Calculated properties

Task: estimate the r²SCAN+rVV10 result for Na3In3USe8 (#166).
Answer: number of electrons in occupied 4p states per Se atom 4.7 and centroid of the occupied Se 4p PDOS (E_VBM = 0) -2.49 eV

Task: estimate the GW (G0W0@r²SCAN) result for Ag2HgGeS4 (#7).
Answer: calculated E_g (direct) 1.72 eV, calculated SOC-corrected band gap 1.69 eV and calculated lowest direct bandgap including spin-orbit interaction 1.69 eV

Q: What does r²SCAN+SOC give for MgMnRh4Al2 (#123)?
A: The MCA constant is 0.32 MJ/m³ and the magnetocrystalline anisotropy energy is 0.22 meV per magnetic atom.

Q: What does r2SCAN give for LaMg2AuIn (#107)?
A: The electric field gradient V_zz at Au is -5.84 ×10²¹ V/m², the quadrupole asymmetry parameter for gold is 0.00, the Au quadrupolar coupling magnitude is 77.2 MHz and the highest Au NQR frequency is 38.6 MHz.